DFT results

With r2SCAN, we obtain for tetragonal Mg2 Sn1 Te4 [No. 121] an elastic stiffness constant C13 of 20.54 GPa, an elastic stiffness constant C33 of 32.45 GPa, an elastic stiffness constant C44 of 17.82 GPa, a ν_VRH of 0.291, a longitudinal acoustic velocity (polycrystalline average) of 2.859 km/s and an aggregate shear-wave velocity VS of 1.553 km/s.

With LDA, we obtain for Fe9Co2Ni [P4/mmm] an elastic stiffness constant C13 of 196.7 GPa, an elastic stiffness constant C33 of 291.8 GPa, an elastic stiffness constant C44 of 146.4 GPa, a highest spin magnetic moment among all atomic sites of 2.445 μ_B, a MAE (positive for easy axis) of -0.006 meV atom⁻¹ and a magneto-crystalline anisotropy energy (MAE) per volume (positive values favour an easy axis) of -0.089 MJ/m³.

With r²SCAN+D3(BJ), we obtain for trigonal S7 Te1 V1 W3 [No. 156] an elastic stiffness constant C13 of 10.40 GPa, an elastic stiffness constant C33 of 53.64 GPa, an elastic stiffness constant C44 of 15.75 GPa, a highest spin magnetic moment among all atomic sites of 0.949 μ_B and a ν_VRH of 0.215.

With PBEsol, we obtain for tetragonal Al1 Nb1 Ti2 [No. 123] (with the lattice vectors of Ti2MoAl) an elastic stiffness constant C13 of 113.2 GPa, an elastic stiffness constant C33 of 220.7 GPa, an elastic stiffness constant C44 of 73.46 GPa, a ν_VRH of 0.324, a longitudinal acoustic velocity (polycrystalline average) of 6.398 km/s and an aggregate shear-wave velocity VS of 3.263 km/s.